Computed values

BeCdSn2As4 (I-4), Cd-on-Sn antisite defect (Cd_Sn), site 2b at 0 0 0.5; r2SCAN+rVV10 with HSE06 band edges (remark: further charges may be stable); trap level Et − Ev (-/2-) 0.14 eV; trap depth Ec − Et (-/2-) 0.70 eV
Ca3N2 (R-3c), interstitial N (N_i); r2SCAN with HSE06 band edges; trap level Et − Ev (+/0) 1.13 eV; trap depth Ec − Et (+/0) 0.59 eV; trap level Et − Ev (0/-) 1.32 eV; trap depth Ec − Et (0/-) 0.39 eV
ZnSe, vacancy-N pair (V_Zn–N_Se); r²SCAN (remark: N_Se–v_Zn can rearrange into a lower defect); trap level Et − Ev (2-/3-) 1.93 eV
Na14Cd2O9 (P-3), H interstitial defect (H_i); r2SCAN with HSE06 band edges; trap level Et − Ev (+/0) 2.79 eV; trap depth Ec − Et (+/0) 0.09 eV
CsBaB3O6 (P321), B monovacancy (V_B), site 6g at 0.2 0.58 0.71; r2SCAN with HSE06 band edges; trap level Et − Ev (2-/3-) 4.44 eV; trap depth Ec − Et (2-/3-) 1.23 eV
Hf3O3N2 (Cm), C-on-N substitution (C_N), site 2a at 0.62 0 0.69; HSE (remark: further charges may be stable); trap level Et − Ev (3+/-) 1.58 eV; trap depth Ec − Et (3+/-) 2.85 eV
La4N2Se3 (C2/c), Br-on-Se substitution (Br_Se), site 8f at 0.12 0.13 0.54; r2SCAN+rVV10 with HSE06 band edges; trap level Et − Ev (+/0) 2.35 eV; trap depth Ec − Et (+/0) 0.04 eV
Zn2TeSe (R3m), interstitial H; HSE; trap level Et − Ev (+/-) 0.96 eV; trap depth Ec − Et (+/-) 0.59 eV
Ca2SnO4 (Pbam), Ca-on-Sn antisite defect (Ca_Sn); HSE; trap level Et − Ev (-/2-) 1.60 eV; trap depth Ec − Et (-/2-) 2.93 eV
α-quartz SiO2 (P3221), C on O's site next to interstitial F; r²SCAN (remark: C_O–F_i can rearrange into a lower defect); trap level Et − Ev (+/0) 1.50 eV; trap level Et − Ev (0/-) 4.74 eV
CsTmZnTe3 (Cmcm), F on Te's site, site 8f at 0 0.38 0.55; r2SCAN+rVV10 with HSE06 band edges (remark: 4f levels left out); trap level Et − Ev (+/-) 1.35 eV; trap depth Ec − Et (+/-) 0.74 eV
hexagonal GeO2, oxygen–germanium divacancy (V_O–V_Ge); PBE0 (remark: the host may rearrange around v_Ge–v_O(0); v_Ge–v_O(0) may not be converged; v_Ge–v_O can rearrange into a lower defect); trap level Et − Ev (+/0) 2.47 eV; trap level Et − Ev (0/2-) 4.26 eV
CsErZnSe3 (Cmcm), N-on-Se substitution (N_Se), site 4c at 0 0.95 0.25; r2SCAN+rVV10 with HSE06 band edges (remark: further charges may be stable; 4f levels left out); trap level Et − Ev (0/-) 0.43 eV; trap depth Ec − Et (0/-) 2.62 eV
Mg4HgS5 (R3m), Hg-on-S antisite defect (Hg_S), site 3a at 0 0 0.95; DD-RSH-CAM (remark: further charges may be stable); trap level Et − Ev (2+/0) 1.95 eV; trap depth Ec − Et (2+/0) 1.21 eV; trap level Et − Ev (0/2-) 2.98 eV; trap depth Ec − Et (0/2-) 0.18 eV
Cu3VTe3S (R3m), N-on-S substitution (N_S); r2SCAN with HSE06 band edges; trap level Et − Ev (0/-) 0.06 eV; trap depth Ec − Et (0/-) 0.99 eV
C14H14BrNO5 (P21), Br monovacancy (V_Br); DD-RSH-CAM; trap level Et − Ev (0/-) 4.91 eV; trap depth Ec − Et (0/-) 0.05 eV